SiO₂/4H-SiC(11̄00) interface, Si on C's site (charge +1; spin moment 1 μB; 0.3 Å into the amorphous SiO2 from the interface; nearest its centre are Si at 0.0 Å, O at 1.6 Å and Si at 2.2 Å) in a stack
functional: PBEsol on HSE06 geometries
remark: atoms' shifts narrowly missed their lab check; one small model of the interface
change in initial-state O 1s binding energy caused by the defect at one atom 1.6 Å from its centre: 0.39 eV
change in initial-state Si 2p binding energy caused by the defect at one atom 2.2 Å from its centre: 0.26 eV
change in initial-state Si 2p binding energy caused by the defect at one atom 2.3 Å from its centre: 0.63 eV
change in initial-state Si 2p binding energy caused by the defect at one atom 2.4 Å from its centre: 0.64 eV
change in initial-state Si 2p binding energy caused by the defect at one atom 2.8 Å from its centre: 0.59 eV
change in initial-state C 1s binding energy caused by the defect at one atom 3.0 Å from its centre: 0.82 eV

Mo(110), with half a layer of O in threefold hollows (2×1), N atom (in C6H14N; bonded to 2 C, and to 2 Mo of the surface) of the adsorbed product of the step SiH3(NiPr2) → SiH3* + NiPr2*, coverage 0.89 per nm²
functional: r²SCAN ΔSCF on r²SCAN+rVV10 geometries
remark: its lab check passed, but had no case like this; the product may have lower forms
N 1s binding energy (referenced to the Fermi level, calibrated to one measured line): 397.71 eV

amorphous phase of In-Ga-Zn-O with 2:2:1 cation stoichiometry, hydroxyl's O at interstitial H (charge +1)
functional: r²SCAN with half a core hole
remark: such values missed their lab check; a learned potential made the glass; some sites include a lasting rearrangement of the glass
normalized first moment of the O K-edge XAS (528 to 548 eV, 1 eV broadening, aligned to the measured ZnO peak), averaged across the 3 sites with bonds to 2 In and 1 Ga: 539.99 eV
normalized first moment of the O K-edge XAS (528 to 548 eV, 1 eV broadening, aligned to the measured ZnO peak), averaged across the 4 sites with bonds to 2 In and 1 Zn: 539.99 eV
E_centroid (O K-edge XAS, 528–548 eV, 1 eV broadening, calibrated to expt. ZnO peak, avg. of the 4 sites bonded to 3 In): 539.85 eV
normalized first moment of the O K-edge XAS (528 to 548 eV, 1 eV broadening, aligned to the measured ZnO peak), averaged across the 5 sites with bonds to 1 In and 1 Ga: 540.47 eV
centroid of the O K-edge X-ray absorption spectrum between 528 and 548 eV, broadened by 1 eV, aligned to the experimental peak of ZnO and averaged over the 4 sites where O is coordinated by 1 In, 1 Ga and 1 Zn: 540.08 eV
normalized first moment of the O K-edge XAS (528 to 548 eV, 1 eV broadening, aligned to the measured ZnO peak), averaged across the 3 sites with bonds to 1 In and 1 Zn: 539.83 eV

α-cristobalite SiO2(101) with 4.9 single silanols per nm², reaction La-O-H* + ZnEt2 → La-O-ZnEt* + C2H6 (next cycle's ligand exchange; following O-H* + LaCp3 → O-La(C5H5)2* + CpH and then O-La(C5H5)2* + H2O → O-La(C5H5)(OH)* + CpH and then O-La(C5H5)(OH)* + H2O → O-La(OH)2* + CpH; the grafted La is bonded to two O and two OH of the surface), 1.63 nm² cell
functional: transition-state theory on rev-vdW-DF2//r²SCAN+rVV10
remark: r2SCAN+rVV10 missed its lab check on barriers; a higher saddle may lie on the way; other bonds change too; the starting surface has a lower form
log10(kf/s⁻¹) at 100 °C starting from the adsorbed pre-reaction complex: 6.6
log10(kf/s⁻¹) at 200 °C starting from the adsorbed pre-reaction complex: 7.9
log10(kf/s⁻¹) at 300 °C starting from the adsorbed pre-reaction complex: 8.8
log10(kf/s⁻¹) at 400 °C starting from the adsorbed pre-reaction complex: 9.4